Computed values

crystal, system, theory, remark, result
methylated amorphous SiO2 with 2.8 × 10¹⁴ Si-CH3/cm² and 1.4 × 10¹⁴ OH/cm² (SiOCH model), "bis(ethylcyclopentadienyl)ruthenium adsorbed on a full inhibitor layer of (dimethylamino)dimethyl(3,3,3-trifluoropropyl)silane (bound by SiMe2(C2H4CF3)(NMe2) + H* → SiC5H10F3* + C2H7N; 0.7 per nm²), surface cell area 1.45 nm², p = 10 Pa", transition-state theory on rev-vdW-DF2//r2SCAN+rVV10, not checked against measurements; one patch of a glass that a learned potential made; the slab may have a lower form; with estimated vibrations, "log10 of the equilibrium fractional coverage by the intact molecule, ignoring reactions (250 °C) -8.7"
amorphous InGaZnO4, "Zn atom (bonded to 4 O at 1.87 to 2.15 Å), defect-free, quenched sample 1", DFT (r2SCAN), such values missed their lab check; a learned potential made the glass, quadrupole coupling C_Q of ⁶⁷Zn 32.7 MHz; field-gradient asymmetry η 0.85